According to DFT-r2SCAN, ordered Ba0.1875Sr0.75Ca0.0625 (P4/mmm, No. 123) has a Bader partial charge averaged over Ba sites of 0.47 e, a Bader partial charge averaged over Sr sites of -0.01 e and a Bader partial charge averaged over Ca sites of -1.29 e.